{"compound": "Mg5ZnS2Se2Te2", "space_group": "P1", "method": "r2SCANh", "calculated band gap E_g [eV]": 2.78}
{"compound": "Nb₃Ru", "space_group": "No. 225", "system": "P = 15 GPa", "method": "HISS", "lowest zone-center optical phonon frequency (negative if imaginary) [cm^-1]": 228.8}
{"compound": "Ca₃BeN₂O", "space_group": "No. 123", "method": "HSE06 hybrid DFT", "Debye temperature from elastic constants [K]": 566.6}
{"compound": "Ga5AlAs4N2", "space_group": "P3m1", "method": "DFT-LDA", "DOS near E_F (about ±0.4 eV) [states/eV per atom]": 0.094}